Computed values

With BEEF-vdW on rescaled rev-vdW-DF2 geometries, we obtain for Pd in place of one Si atom 5.4 Å below the Si-terminated C49-TiSi2(021) surface (axes a < c < b) (remark: the same calculation in rev-vdW-DF2 missed its lab check on pure metals; the real surface would probably be partly covered by its own adatoms) a substitution energy E<sub>sub</sub> (Pd on the Si site, elemental solid reference states) of 0.68 eV.

Calculations on Ga substituting for Ti in amorphous TiB<sub>2</sub> (averaged over the different sites) with RPBE on r2SCAN geometries (remark: not checked against measurements; a learned potential made the glass) yield a substitutional defect formation energy (bulk Ga and bulk Ti reservoirs) of 2.80 eV.

Calculations on Mg substituting for Mo in amorphous MoN (averaged over the different sites) with RPBE on r2SCAN geometries (remark: not checked against measurements; a learned potential made the glass) yield a substitutional defect formation energy (bulk Mg and bulk Mo reservoirs) of -0.10 eV.

Calculations on Ga on Ta's site in amorphous Ta40W35Si25 (mean over sites) with PBEsol on r2SCAN geometries (remark: not checked against measurements; a learned potential made the glass; only 2 sites gave a value) yield a substitutional defect formation energy (bulk Ga and bulk Ta reservoirs) of 0.85 eV.

With BEEF-vdW on rescaled rev-vdW-DF2 geometries, we obtain for Pd-substituted tetragonal WSi<sub>2</sub>(112) (Si-terminated, one Si → Pd, site depth 4.4 Å) (remark: the same calculation in rev-vdW-DF2 missed its lab check on pure metals) a substitution energy E<sub>sub</sub> (Pd on the Si site, elemental solid reference states) of 2.11 eV.

Calculations on Nb in place of one Ni atom 5.2 Å below the ferromagnetic Ni(100) surface with RPBE on rescaled rev-vdW-DF2 geometries (remark: the same calculation in rev-vdW-DF2 missed its lab check on pure metals) yield an E<sub>f</sub>(Nb_Ni) vs. solid Nb and FM bulk Ni of -0.70 eV.

Calculations on Ge substituting for W in amorphous Ru<sub>46</sub>W<sub>28</sub>N<sub>26</sub> (averaged over the different sites) with PBEsol on r2SCAN geometries (remark: not checked against measurements; a learned potential made the glass; only 2 sites gave a value) yield a substitutional defect formation energy (bulk Ge and bulk W reservoirs) of 1.32 eV.

With RPBE on rescaled rev-vdW-DF2 geometries, we obtain for a single I-for-Si substitution 2.6 Å under the mixed Si–Ti termination of Ti<sub>5</sub>Si<sub>3</sub>(0001) (remark: the same calculation in rev-vdW-DF2 missed its lab check on pure metals) a formation energy of substitutional I on the Si site relative to HI(g) − 1/2 H<sub>2</sub>(g) and Si(s) of 3.01 eV.